Calculated properties

interstitial H near the interface of Al2O3 on As-terminated In0.5Ga0.5As(001), d = 1.3 Å into In₀.₅Ga₀.₅As from interface #2, lower As-term. In₀.₅Ga₀.₅As(001) face/Al₂O₃, CN = 1 (As) for q = +1, CN = 1 (As) for q = -1
functional: HISS
remark: one site in one model; shallow levels aren't counted
stable charge from the valence band maximum to the conduction band minimum of In₀.₅Ga₀.₅As: 1 e